First-principles data

| crystal | symmetry | theory | mean atomic volume [Å³ per atom] |
|---|---|---|---|
| hexagonal SnGe | P6$_{3}$/mmc | WC | 24.5 |
| monoclinic Sc$_{2}$InAlN$_{4}$ | P2/m | DFT (PBEsol) | 10.9 |
| hexagonal Ti$_{2}$Nb$_{3}$N$_{5}$ | P$\bar{6}$m2 | DFT (PBE) | 10.5 |
| orthorhombic Pb$_{2}$ScSbO$_{6}$ | Amm2 | SevenNet-l3i5+D3(BJ) (machine-learned potential) | 13.6 |